Computed values

ordered Hf0.875Zr0.125O2 (I-4m2) was studied in GW (G0W0@r2SCAN), where its spectral weight of the quasiparticle peak at the VBM equals 0.78, its quasiparticle residue at the bottom of the conduction band equals 0.82 and its calculated band gap in the presence of spin-orbit coupling equals 6.68 eV.

Within GW (G0W0@r2SCAN), Ba3SrTi4O12 (I4mm) is found to have a spectral weight of the quasiparticle peak at the VBM of 0.73, a quasiparticle residue at the bottom of the conduction band of 0.75 and a calculated band gap in the presence of spin-orbit coupling of 3.56 eV.

TaAgS3 (Cmcm) was studied in GW (G0W0@HSE06), where its spectral weight of the quasiparticle peak at the VBM equals 0.78 and its quasiparticle residue at the bottom of the conduction band equals 0.78.

YLaO3 (Imma) was studied in GW (G0W0@r2SCAN), where its spectral weight of the quasiparticle peak at the VBM equals 0.76 and its quasiparticle residue at the bottom of the conduction band equals 0.82.